{"compound": "regular Si-Si bond with added 2 H near the interface of SiO2 on Si(001) (model 2)", "system": "at a depth of 1.9 Å in the Si from interface 1", "method": "DFT-r2SCAN", "remark": "one site in one model; one charge is only metastable; the same calculation in HSE06 missed its lab check", "ε(+2/+1) − E_VBM, Si [eV]": -0.04}